the reaction cyclo[C(C(C)(CH2))CHCC(C)CHCH]* → CH2C(C)C(CHC)CHCHCC* on Ru(10-11); harmonic transition-state theory on r2SCAN+rVV10//rev-vdW-DF2 (remark: the same calculation in rev-vdW-DF2 missed its lab check on barriers); log10 of the forward rate constant in s⁻¹ (200 °C): 7.9; log10 of the forward rate constant in s⁻¹ (300 °C): 8.9; log10 of the forward rate constant in s⁻¹ (400 °C): 9.5; log10 of the backward rate constant in s⁻¹ (300 °C): 5.5
amorphous InGaZnO4 of low density (5.53 g/cm³), O atom (neighbours Ga at 1.84 Å (which has 4 O), Ga at 1.85 Å (4 O), Zn at 2.05 Å (5 O); 3.44 Å from the defect) at an O vacancy (charge 0; the missing O was bonded to 2 In and 1 Ga; nearest metals In at 1.5 Å, In at 2.0 Å, Ga at 2.9 Å, Ga at 3.2 Å and In at 3.2 Å); LAK with a full core hole on r2SCAN geometries (remark: such values missed their lab check; a learned potential made the glass); shift of the onset of the O K-edge absorption (relative to the same atom without the defect): -0.13 eV; shift of the centroid of the O K-edge absorption (relative to the same atom without the defect): -0.07 eV
gaseous FeCpMe(CO)⁻, doublet, anion of: carbonyl(cyclopentadienyl)(methyl)iron; ωB97X-D3(BJ); zero-point energy: 3.448 eV
beta-silicon nitride (P63/m), iridium-on-silicon substitution, spin magnetic moments of 1 and 2 μB in charge states 0 and -1, respectively; DD-r2SCAN (remark: the spin is unsure; from an extrapolated curve; such barriers missed their lab check, and real ones can be far lower); classical capture barrier from the configuration-coordinate curves (hole capture at charge -1): 2.13 eV
surface-fluorinated monoclinic ZrO2(-111) (F coverage: 18.0 atoms/nm²), ligand transfer F* + Hhfac → hfac* + HF, which hands hfac to a top Zr atom (originally bonded to 5 F and 3 O), surface area of 1.33 nm² per cell; ωB97M-V//r2SCAN+rVV10 (remark: r2SCAN+rVV10 missed its lab check on barriers; a lower path may exist; includes a rearrangement after desorption; the starting site has a lower form; the surface is metastable, as it has a lower form); overall barrier (largest rise from any state to a later one, desorption included): 1.12 eV
Rh (Fm-3m), in tension along [111], other stresses relaxed; RPBE (remark: the same calculation in r2SCAN missed its lab check; in r2SCAN an instability sets in before the peak); ideal tensile strength (first peak of the true stress): 34.4 GPa
substitutional H on an O site in amorphous gallium zinc oxide (Ga/Zn = 5/1); r²SCAN (remark: a learned potential made the glass; not checked against measurements; leaves out levels buried in the valence band); standard deviation over sites of the filled Kohn-Sham defect level (charge -1): 0.27 eV
H-doped perovskite BaTiO3 (2 interstitial H, 1 Ba-site vacancy in 8 formula units), minimum-energy configuration among those sampled, fully optimized, P1 symmetry, a ≤ b ≤ c in pseudocubic notation; DFT-LDA (remark: the same calculation in PBEsol on the r2SCAN+rVV10 structure missed its lab check); optical permittivity along a: 6.15; optical permittivity along b: 5.73; optical permittivity along c: 5.68
gas-phase reaction GaH2(tBu) → GaH3 + Me2C=CH2; PBE0-D3(BJ) (remark: not checked against measurements); reaction enthalpy at 298 K: 89.9 kJ/mol; reaction entropy at 298 K and 1 bar: 130 J/(mol K)
surface dissociation step N2(ad) → 2 N(ad) on molybdenum(110) with a pre-existing boron coverage of 23.2 atoms per nm², in-plane cell area 1.12 nm²; r2SCAN+rVV10//rev-vdW-DF2 (remark: not checked against measurements); reaction energy (each species adsorbed separately): -2.36 eV
SiH3(NMe2) adsorbed on chlorinated monoclinic HfO2(-111), with 2.3 terminal Cl and 6.9 bridging Cl per nm², 0.76 intact molecules per nm²; RPBE-D3//r2SCAN+rVV10 (remark: not checked against measurements); adsorption energy (negative if bound): -0.43 eV
amorphous Al2O3 surface bearing 7.2 OH groups per nm², reaction AlMe2(OiPr) → AlC5H13O(H)* (in which the surface's O-H bond parts, with what it took from the surface in brackets; AlMe2(OiPr) = isopropoxodimethylaluminium), A = 1.11 nm² per cell; HSE06-D3(BJ)//r2SCAN+rVV10 (remark: not checked against measurements; one patch of a glass that a learned potential made; the slab has a lower form); reaction energy (from the separated reactants to the adsorbed products): -2.66 eV
the aqueous cleavage of the Si-Ge bond of SiH2(OH)-Ge(SiH3)3 (a cluster model of SiGe) by water, 3 further explicit waters, in pure water, associative path; ωB97M-V/C-PCM//B3LYP-D4 (remark: this method missed its lab check); Gibbs energy of the reactant complex relative to the separated reactants (25 °C): 18.0 kJ/mol; Gibbs energy of the first intermediate relative to the separated reactants (adduct, 25 °C): 48.3 kJ/mol; Gibbs energy of the second transition state relative to the separated reactants (Si-Ge breaks and H transfer, 25 °C): 61.1 kJ/mol; Gibbs energy of the second intermediate relative to the separated reactants (with the bond broken and a new group on the center, 25 °C): 47.9 kJ/mol; Gibbs energy of the third transition state relative to the separated reactants (H transfer, 25 °C): 44.9 kJ/mol; Gibbs energy of the product complex relative to the separated reactants (25 °C): -55.6 kJ/mol
low-cristobalite SiO2(101) (single-silanol coverage: 4.9 nm⁻²), band of the bend of OH bonded to Si (mixed with the Si-O stretch of OH bonded to Si; the lower in wavenumber of 2 such; one mode per cell) at the reacting site after the step Hf-O-H* + SiCl4 → Hf-O-SiCl3* + HCl (earlier: HfCl4 binds at O-H and loses Cl as HCl, then H2O replaces the grafted group's Cl with OH, releasing HCl (three times)), in-plane cell area of 1.6 nm²; r2SCAN+rVV10 (remark: not checked against measurements; the product may have lower forms); infrared intensity (per cell, field normal to the surface): 41 km/mol
clean Si(001)-2×1 terminated by a monolayer of As, reaction N (adatom) + As (top layer) → N (top layer) + As (adatom) (an adatom's exchange into the top layer), A = 2.36 nm² per surface cell; RPBE//r2SCAN+rVV10 (remark: not checked against measurements); reaction energy: -1.04 eV
zinc-blende Si0.5Ge0.5 (F-43m), nitrogen-on-silicon substitution, alloy with ordered site occupancy, spin-only moment 1 μ_B at charge state 0, 0 μ_B at charge state -1, higher-energy metastable configuration at charge state -1; HSE (remark: the same atoms are lower as another defect; such barriers missed their lab check, and real ones can be far lower); classical capture barrier from the configuration-coordinate curves (electron capture at charge 0): 0.26 eV; Marcus capture barrier (electron capture at charge 0): 0.24 eV
gas-phase dissociative electron attachment e⁻ + ZnCpCl → ZnCl + Cp⁻; PBE0-D3(BJ)//ωB97X-D3(BJ) (remark: not checked against measurements); thermochemical threshold energy at 0 K: 1.08 eV
proton bound to O at the 180° domain wall on (11-20) in R3c LiTaO3, Y wall, defect charge +1 e, site (0.625, 0.875, 0.25) of the paraelectric rhombohedral parent cell, A_wall = 81 Å² per defect; PBEsol on r2SCAN+rVV10 geometries (remark: not checked against measurements; the defect changes its form as the wall passes; uncorrected for its images' field, which can attract the wall); binding energy to the wall (positive if they attract): 0.092 eV; size of its energy difference between the two domains: 0.019 eV
Ir_6/TiC(100) (clean surface), without surface reaction; GGA-PBEsol (remark: the same calculation in r2SCAN+rVV10 missed its lab check; a larger cell may hold a lower, longer shape); energy of the heaped or upright form less the flat-lying form: 1.18 eV
Al(CH2CHCH2)I(ads) on NiAl(110) with Al/Ni termination; RPBE//rev-vdW-DF2 (remark: the same calculation in rev-vdW-DF2 missed its lab check); formation energy (against Al(s), CH4(g), HI(g) and H2(g)): 1.99 eV
Si (Fd-3m), (110) surface, 19.2 Å slab, relaxed in the 1×1 cell, cut between atomic planes 1.92 Å apart, for the Si atom 2.06 Å below the outermost atom; r²SCAN; outward displacement from the bulk site: 0.05 Å; lateral displacement from the bulk site: 0.04 Å; Bader charge: 0.09 e; shortest Si-Si distance: 2.347 Å
oxygen vacancy near the a-Al2O3/a-InGaZn4O7 interface, 0.7 Å into the amorphous Al2O3 from interface 1, total charge +2, reaction: H in the O vacancy + H on a nearby anion → the vacancy + H2; r²SCAN (remark: one path at one site in one model; the reactants have a lower arrangement; not checked against measurements); forward barrier: 0.02 eV; reaction energy (final less initial state): -0.62 eV
YAlO3 perovskite, fully relaxed Pnma, axes apc ≤ bpc ≤ cpc, single-domain response at 0 K and constant strain; GGA-PBEsol; lowest principal static permittivity: 16.3; middle principal static permittivity: 16.8; highest principal static permittivity: 18.0
aqueous equilibrium [Bi(H2O)8]³⁺ + C6H5O7³⁻ ⇌ [Bi(C6H5O7)(H2O)4] + 4 H2O, ligand, in any protonation state: citrate; ωB97M-V/C-PCM//B3LYP-D4 with no outer waters (remark: the same calculation in ωB97M-V/SMD missed its lab check); log10 of the binding constant at 25 °C: 50.7